First-principles data

- gaseous SiH3I, name: iodosilane: ωB97M-V//ωB97X-D3(BJ) positive-ion energy change on relaxing from the neutral's geometry -0.24 eV
- gaseous TaOI2, name: diiodooxotantalum: ωB97M-V//ωB97X-D3(BJ) positive-ion energy change on relaxing from the neutral's geometry -0.33 eV
- gaseous MnCl3, name: manganese trichloride: ωB97M-V//ωB97X-D3(BJ) (remark: spin-contaminated) E(cation//rearranged cation) − E(cation//neutral) -0.89 eV
- gaseous Zn(NCO)2, name: bis(isocyanato)zinc: ωB97M-V//ωB97X-D3(BJ) positive-ion energy change on relaxing from the neutral's geometry -0.07 eV, change in anion energy upon geometry optimization from the neutral structure -1.14 eV
- gaseous NiFCl, name: chlorofluoronickel: ωB97M-V//ωB97X-D3(BJ) (remark: a ground state's spin is unsure) positive-ion energy change on relaxing from the neutral's geometry -0.07 eV
- gaseous GaMe(nPr), name: methyl(propyl)gallium: ωB97M-V//ωB97X-D3(BJ) positive-ion energy change on relaxing from the neutral's geometry -1.12 eV, change in anion energy upon geometry optimization from the neutral structure -0.41 eV
- gaseous RhOCl, name: chlorooxorhodium: ωB97M-V//ωB97X-D3(BJ) (remark: a ground state's spin is unsure; spin-contaminated) positive-ion energy change on relaxing from the neutral's geometry -0.10 eV
- gaseous Rh(CO)(NO), name: carbonyl(nitrosyl)rhodium: ωB97M-V//ωB97X-D3(BJ) positive-ion energy change on relaxing from the neutral's geometry -0.33 eV